First-principles data

According to r2SCAN, BaLa$_{2}$In$_{2}$S$_{7}$ (space group Pbam, orthorhombic) has a slope of E$_{g}$ versus pressure of -27.3 meV/GPa, a calculated V(dE_g/dV) of 1.53 eV, a calculated rate of change of the minimum vertical gap with the natural logarithm of volume of 1.53 eV and an inverse volume compressibility of 56.2 GPa.
At the r2SCAN level, BaSrCu$_{2}$Se$_{2}$F$_{2}$ (space group P4mm, tetragonal) shows an average volume of barium atoms by Bader partitioning of 23.8 Å³, an average volume of strontium atoms by Bader partitioning of 17.3 Å³, an average volume of copper atoms by Bader partitioning of 14.0 Å³, an average volume of selenium atoms by Bader partitioning of 28.2 Å³ and an average volume of fluorine atoms by Bader partitioning of 14.3 Å³.
According to r²SCAN+rVV10, RbNa$_{2}$YCl$_{6}$ (space group R3, rhombohedral) has a V/N of 28.0 Å³/atom.
At the r2SCAN level, MnPd$_{4}$PtP (space group P4/mmm, tetragonal) shows a size of the spin moment per manganese atom with spin-orbit interaction included of 4.21 μB and a net spin moment μ$_{S}$ from a spin-orbit calculation of 4.51 μB per formula unit.
According to HSE06, PbLa$_{3}$I$_{3}$ (space group I4$_{1}$32, cubic) has a calculated band gap including spin-orbit coupling of 0.00 eV.
At the r2SCAN level, Y3PdGa12 (space group P4/mmm) shows an interband ε$_{2}$ at 3 eV of 15 and an interband ε$_{2}$ at 5 eV of 6.9.
According to r2SCAN, Ca$_{3}$Pd$_{2}$Sn$_{3}$ (space group C2/m, monoclinic) has a Re ε$_{r}$ at 633 nm wavelength of -6.7 and an ε$_{2}$ at 633 nm of 13.
According to r²SCAN+rVV10, NaTl2CaBr5 (space group Cmc21) has a ΔE$_{hull}$ of 36 meV/atom, a cohesive energy of 3.29 eV/atom, a D$_{calc}$ of 5.04 g/cc and a ΔH$_{f}$ (incl. SOC) of -1.527 eV/atom.